DFT results

Compound	Symmetry	System	Method	a-axis lattice thermal conductivity [W/m·K]
orthorhombic RbVO5P	P212121	at 600 K	r2SCAN+U	0.86